Computed values

Task: estimate the GGA-PBEsol result for monoclinic Pt<sub>4</sub>Si<sub>3</sub>Ge (Pm, No. 6) ([001] axis strained uniaxially by -2%).
Answer: volume 15.1 Å³ per atom